First-principles data

compound, symmetry, functional, result
Ni2Pd6V, "C2/m, no. 12", r2SCAN, bulk modulus 177 GPa
Ac2N2S2Zr, "I4/mmm, no. 139", r2SCAN shifted to the HSE06 gap, long-wavelength refractive index 2.64; ion-clamped dielectric constant 6.95; index of refraction at 589 nm 2.84; long-wavelength birefringence 0.093; refractive-index anisotropy at 589 nm 0.074; photon energy at which the direct absorption coefficient reaches 1 μm⁻¹ 1.91 eV
Co6P4Ti, "P-6m2, no. 187", r2SCAN, D(E_F) 0.32 per eV per atom
SrZn(OH)4·H2O, P-1, r2SCAN, m_h at 36° to the (100) plane normal 4.2 m_e; effective mass of holes at 39° to the ab-plane normal 6.8 m_e; m_h at 28° to [100] 9.0 m_e